Simulation summary

Hf1 N4 Ti1 Zr2 (C2) by HSEsol -> calculated bandgap energy 0.00 eV
Ag4 Ba2 S5 Se1 Sn2 Te2 (P1) by WC -> calculated bandgap energy 0.35 eV
Ga2S2ClI (Pmm2), on the lattice of Cr2S2ClI by rev-vdW-DF2 -> calculated bandgap energy 0.76 eV
Ni2 Pt1 Sc4 Sn1 (R-3m), fixed Sc<sub>4</sub>PtNi<sub>2</sub>Ga cell by r2SCAN+rVV10 -> calculated bandgap energy 0.00 eV
Ge7 Si1 (P-4m2), [001] axis strained uniaxially by -1.5% by HSE06 hybrid DFT -> calculated bandgap energy 0.69 eV
Nb2 S2 Te4 W1 (P3m1) by HSE06+D3(BJ) -> calculated bandgap energy 0.00 eV
Br5 Ga1 Sn1 (Immm) by r2SCAN-L -> calculated bandgap energy 0.53 eV
Au1 Cl1 S2 (C222<sub>1</sub>), [100] axis strained uniaxially by +0.5% by HSE06+D3 -> calculated bandgap energy 1.72 eV
Al5 Pt3 Ti1 (Imm2), [100] axis strained uniaxially by +1% by WC -> calculated bandgap energy 0.00 eV
Ag2 Cd1 Ga2 S8 Zn3 (P1), [010] axis strained by +3%, remaining dimensions unchanged by HSEsol -> calculated bandgap energy 2.45 eV
Br2 Pb2 Se1 (R-3m), [1-100] axis strained by -3.6%, remaining dimensions unchanged by HLE17 -> calculated bandgap energy 2.25 eV
α-tetrathiafulvalene (C<sub>6</sub>H<sub>4</sub>S<sub>4</sub>), pressurized to 1.5 GPa by MS1 -> calculated bandgap energy 1.55 eV
CH3F2NOS (P-1) by HISS -> calculated bandgap energy 7.91 eV
Ag3 Ga2 S6 Tl1 (I-4) by r2SCAN meta-GGA -> calculated bandgap energy 0.76 eV
In1 S2 Sb3 Te4 (Pm), (001) biaxial strain, ε = +2% by evGW@r2SCAN -> calculated bandgap energy 0.49 eV
Ge1 Ru2 Si1 Y1 (I4mm) by MVS -> calculated bandgap energy 0.00 eV
O4 Pb1 Sr3 (Pm-3m), fixed Sr<sub>3</sub>CaO<sub>4</sub> cell by DFT (PBEsol) -> calculated bandgap energy 1.25 eV
ScInO3 (P63/mmc) by GW (G0W0 from PBEsol) -> calculated bandgap energy 3.63 eV
Cr2AgN (Pmmn) by PBEsol+DMFT (remark: not the ground state) -> calculated bandgap energy 0.00 eV
Ag1 Au2 Sb1 (P4/mmm) by HSE06 hybrid DFT -> calculated bandgap energy 0.00 eV
Pd1 Ru1 Ti6 (Pm-3) by HSE12s -> calculated bandgap energy 0.00 eV
Zr6In2N (P4/mmm), on the lattice of Ti6In2N by DFT-LDA -> calculated bandgap energy 0.00 eV
Rh3 Ti5 (Im-3m) by LDA+SOC -> calculated bandgap energy 0.00 eV
Al2 O7 W2 (C2/m) by HSE06 hybrid DFT -> calculated bandgap energy 0.00 eV